Computed values

transition-state theory on rev-vdW-DF2//r²SCAN+rVV10 run on amorphous SiO2 bearing 1.4 free OH groups per nm², ligand transfer O* + PCl3 → O-PCl2* + Cl*, which hands Cl to a top Si atom (originally bonded to 4 O), in-plane supercell area: 1.45 nm2 (remark: not checked against measurements; one patch of a glass that a learned potential made; the site is in a strained three-membered ring; the surface is metastable, as it has a lower form) finished: log10 r (r in s⁻¹ per free site) from the gas phase at 1 Torr, 150 °C = -11.6, log10 r (r in s⁻¹ per free site) from the gas phase at 1 Torr, 250 °C = -9.3, log10 r (r in s⁻¹ per free site) from the gas phase at 1 Torr, 350 °C = -7.7, log10 of the rate constant (s⁻¹) from the adsorbed state at 150 °C = -4.7, log10 of the rate constant (s⁻¹) from the adsorbed state at 250 °C = -1.6, log10 of the rate constant (s⁻¹) from the adsorbed state at 350 °C = 0.5
transition-state theory on rev-vdW-DF2//r²SCAN+rVV10 run on adsorbate-free Si(001)-(2×1), reaction GeH3CH3(g) → GeH2CH3* + H* (dissociative adsorption) at neighbouring atoms of two dimers in one row (bare Si and bare Si), 2.36 nm² simulation cell (remark: r2SCAN+rVV10 missed its lab check on barriers) finished: log10 r (r in s⁻¹ per free site), from the gas phase at 1 Torr and 400 °C = 3.5, log10 r (r in s⁻¹ per free site), from the gas phase at 1 Torr and 600 °C = 3.2, log10 r (r in s⁻¹ per free site), from the gas phase at 1 Torr and 800 °C = 3.1, log10 r (r in s⁻¹ per free site), from the gas phase at 1 Torr and 1000 °C = 3.0, log10 of the rate constant in s⁻¹ from the adsorbed state at 400 °C = 10.0, log10 of the rate constant in s⁻¹ from the adsorbed state at 600 °C = 10.6